DFT results

| Compound | Space group | System | Method | Remark | Result |
|---|---|---|---|---|---|
| a-In-Zn-O (cation ratio In:Zn = 1:5) | - | Zn atom (neighbours O at 1.93, 1.98, 2.01 and 2.11 Å; H at 1.67 Å; nearest metal In at 2.95 Å; 1.67 Å from the defect) at interstitial H (charge 0; as H on metal; nearest metals Zn at 1.7 Å, Zn at 1.7 Å, Zn at 2.4 Å, Zn at 2.5 Å and Zn at 2.9 Å) | DFT (r2SCAN) | a learned potential made the glass; the structure isn't a minimum in HSE06; this form is never the stable one in HSE06 | l = 0 component of the spin population in the atom's PAW augmentation sphere -0.010 electrons; p contribution to the atom's net spin in its projector augmented-wave (PAW) sphere 0.002 electrons; d-orbital spin population in the atom's PAW sphere 0.081 electrons |
| TiN(111), with a full layer of O in the places of the next N, and H on one O in three, carrying the product of O-H* + MoO2Cl2 → O-MoO2Cl* + HCl | - | reaction MoO2Cl* + H2 → MoHO2* + HCl, 0.93 nm² supercell | optB88-vdW//r2SCAN+rVV10 | not checked against measurements | reaction energy including product desorption, relative to the separated reactants 1.44 eV |
| antipolar Pbca phase of HfO2 with Lu and Nb substituted on 3.12% and 3.12% of the cation sites, respectively | - | fully relaxed, single Hf30LuNbO64 SQS | DFT-PBEsol | not checked against measurements | energy relative to the polar orthorhombic Pca2_1 phase -16.7 meV per formula unit |
| reaction Co(acac)2(g) + 11 H2(g) → Co(s) + 2 CH3CHCH2(g) + 4 CH4(g) + 4 H2O(g) | - | acac: acetylacetonate | optB88-vdW//rev-vdW-DF2 | this method missed its lab check, putting depositions too far uphill | electronic reaction energy ΔE_r -5.36 eV; reaction free energy at 200 °C with each gas at 1 bar -3.65 eV; reaction free energy at 300 °C with each gas at 1 bar -3.62 eV; reaction free energy at 400 °C with each gas at 1 bar -3.55 eV |
| amorphous SiO2 with 4.1 OH per nm² | - | reaction O-H* + Hf(OiPr)4 → O-Hf(OiPr)3* + iPrOH (Hf(OiPr)4 = tetraisopropoxohafnium) at a full inhibitor layer of (dimethylamino)trimethylsilane (bound by SiMe3(NMe2) + H* → SiC3H9* + C2H7N; 2.8 per nm²), less one molecule per cell,, 1.45 nm² cell, gas at 10 Pa | transition-state theory on HSE06-D3(BJ)//r2SCAN+rVV10 | not checked against measurements; from a constrained structure, not a true saddle; one patch of a glass that a learned potential made; the slab has a lower form; with estimated vibrations | lg(k_rev/s⁻¹), T = 250 °C 5.8; log10 of the reactive uptake coefficient at 250 °C -2.7 |
| aqueous [Co(C2H6O7P2)(H2O)4]⁺ ion | - | octahedral, singlet, ligand bound by 2 phosphoryl O, protonated at alcohol O and phosphoryl O ×2; ligand, in any protonation state: 1-hydroxyethane-1,1-diphosphonate | ωB97M-V/SMD//B3LYP-D4 with 12 explicit outer waters | - | Σq_IAO(outer H2O) 0.52 e |
| Al6Re | Cmcm | Al vacancy, the 8e Al site | DFT (r2SCAN) | - | defect relaxation volume (224-site supercell) -2.4 Å^3; d_min(vacancy–Al) 2.50 Å |
| silicon | - | silicon–tin defect pair (Si_i–Sn_Si), spin magnetic moments of 1 and 0 μB in charge states +1 and 0, respectively, metastable in charge state +1 | DFT (r2SCAN) | one charge is never the lowest (negative U); it has rearranged away from the named sites; the pair isn't bound at some charges | ΔQ in the one-dimensional configuration coordinate diagram (+1/0) 8.84 amu^½ Å; maximum atomic displacement between charge states +1 and 0 1.28 Å |
| EtSH adsorbed on bare anatase TiO2(101) | - | non-dissociative adsorption, θ = 0.86 nm⁻² | r2SCAN+rVV10 | - | surface preparation energy (distortion to the adsorption geometry) 0.15 eV; adsorbate strain energy (distortion/interaction analysis) 0.03 eV; interaction energy between the deformed adsorbate and the deformed surface -1.20 eV; E_ads,nl (nonlocal dispersion part of the adsorption energy) -0.29 eV |
| amorphous InGaZnO_x (In/Ga/Zn molar ratio 3/1/1) | - | Ga atom (bonded to 5 O; to 4 O without the defect; 3.65 Å from the defect) at an O vacancy (charge +2; the missing O was bonded to 1 In and 2 Ga; nearest metals Ga at 2.0 Å, In at 2.1 Å, Ga at 2.3 Å, Zn at 2.7 Å and In at 3.4 Å) | LAK on r2SCAN geometries | such values missed their lab check; a learned potential made the glass | ⁷¹Ga quadrupolar coupling constant C_Q 16.8 MHz |
| addition of NH3 to [Sn(H2O)5]²⁺ to form [Sn(NH3)(H2O)5]²⁺ in aqueous solution | - | - | r2SCAN-D4/SMD//B3LYP-D4 with no outer waters | the same calculation in ωB97M-V/SMD missed its lab check; the method's mean absolute error on like measurements is 8.8 log units | log10 of the stability constant at 25 °C 5.6 |
| cubic cobalt monosilicide | P2_13 | substitutional Si on the Co sublattice paired with a single Co vacancy | DFT-PBEsol | the same calculation in r2SCAN missed its lab check on diffusion in compounds | effective defect formation energy in the stoichiometric compound at 300 °C 5.29 eV |
| zinc-blende ZnSe | F-43m | Au on Zn's site, with the pure elements as reservoirs | rev-vdW-DF2 with HSE06 band edges | not checked against measurements | defect formation energy with E_F halfway between the VBM and CBM 2.31 eV; equilibrium charge state for a mid-gap Fermi level -1 e |
| elementary step SiH3SiH* + * → SiH3* + SiH* on Si-terminated NiSi2(111) | - | - | harmonic transition-state theory on r2SCAN+rVV10//rev-vdW-DF2 | the same calculation in rev-vdW-DF2 missed its lab check on barriers | log10 of the forward rate constant in s⁻¹ at 200 °C 9.7; log10 of the forward rate constant in s⁻¹ at 300 °C 10.2; log10 of the forward rate constant in s⁻¹ at 400 °C 10.6; log₁₀(k_−1/s⁻¹), reverse step, per site with θ = 1 for each reacting adsorbate, T = 300 °C 7.2 |
| the gas-phase dissociation AlH2(CF3) → AlH2 + CF3 | - | - | r2SCAN-D4//ωB97X-D3(BJ) | not checked against measurements | bond dissociation energy (BDE) at 0 K 3.09 eV |
| pristine α-Al2O3(0001) | - | intact adsorbed pyridine, coverage = 0.73/nm2 | r2SCAN on r2SCAN+rVV10 geometries | - | adsorbate-induced vacuum level shift relative to the adsorbate-free surface -1.19 eV |
| melt-quenched amorphous InGaZnO4 (quench rate 3 K/ps) | - | In atom (bonded to 4 O; 2.66 Å from the defect) at interstitial H (charge +1; as a hydroxyl; nearest metals Zn at 2.4 Å, Zn at 2.5 Å, In at 2.7 Å, Ga at 2.7 Å and Zn at 2.8 Å) | HSE06 on r2SCAN geometries | such values missed their lab check, which had only other elements; a learned potential made the glass; includes a lasting rearrangement of the glass | C_Q (e²qQ/h) of ¹¹⁵In -314 MHz |
| gas-phase dissociative ionization e⁻ + BCpCl2 → BCpCl⁺ + Cl + 2 e⁻ | - | - | CCSD(T)//ωB97X-D3(BJ) | not checked against measurements | 0 K thermochemical limit for the reaction 10.08 eV |
| gas-phase dissociative ionization e⁻ + RhCp(PF3) → Rh(PF3)⁺ + Cp + 2 e⁻ | - | - | ωB97M-V//ωB97X-D3(BJ) | not checked against measurements; a ground state's spin is unsure | 0 K thermochemical limit for the reaction 10.54 eV |
| gaseous Cu(OH)(dmap)⁺ | - | triplet, cation of: (1-dimethylamino-2-propoxo)(hydroxo)copper | B2GP-PLYP-D3(BJ)//ωB97X-D3(BJ) | the singlet is spin-contaminated, so the true gap is probably about twice this; a ground state's spin is unsure; the ion is at best metastable | electronic energy of the singlet state with respect to the triplet state 0.05 eV |
| gaseous MoH6 | - | - | PBE0-D3(BJ) | - | minimum Mo-H distance from the central atom to a ligand 1.627 Å; upper end of the range of central Mo to ligand H distances 1.680 Å; intrinsic atomic orbital (IAO) charge of the central Mo atom 0.51 e; atoms-in-molecules (AIM) charge of the central Mo atom 1.36 e |
| sinoite (disilicon dinitride oxide) | - | vacancy–carbon defect pair (VN–CN), charge +3, spin 1/2, about C1 symmetry, nucleus: Si with 1 O at 1.62 Å, 2 N at 1.70 to 1.73 Å and 1 C at 1.85 Å, 1.85 Å from the atom with the most spin | PBEsol on HSE06 geometries | - | atomic spin population (Voronoi partitioning) 0.011 electrons |
| wurtzite-type ZnO(0001) capacitor with Si-terminated NiSi2(111) electrodes at zero bias | - | film thickness 8 cation planes, fluorite NiSi2 electrodes strained to the film, sharp interfaces, single domain | PBEsol on r2SCAN+rVV10 geometries | the same calculation in HSE06 missed its lab check; carriers spilled into the film in r2SCAN+rVV10, so barriers and fields reflect a pinned band edge, not the interface | Schottky barrier for electrons Φ_Bn (P away from the contact) -0.74 eV; electron Schottky barrier height with polarization pointing toward the interface -0.25 eV; hole Schottky barrier height with polarization pointing away from the interface 1.45 eV; hole barrier height for polarization directed toward the interface 0.96 eV |
| clean (0001) facet of Ru | - | reaction Hf(NMe2)4 → Hf(NMe2)3* + NMe2* (Hf(NMe2)4 = tetrakis(dimethylamido)hafnium) at a full inhibitor layer of 1,2,4-triazole (bound by triazole → C2H3N3*; 3.8 per nm²), less one molecule per cell,, 1.57 nm² supercell | r2SCAN+rVV10 | the inhibitors move aside, over an unknown barrier | interatomic distance between the reacting hafnium and nitrogen atoms at the transition state 3.06 Å; interatomic distance between the reacting nitrogen and ruthenium atoms at the transition state 2.02 Å |